Computed values

With HSE06, we obtain for MgTaVO6 (Amm2) (remark: doubtful: it includes the strain energy of another functional's geometry) a ΔE_mix vs. Amm2 MgV2O6 and Amm2 MgTa2O6 of 15.27 meV atom⁻¹.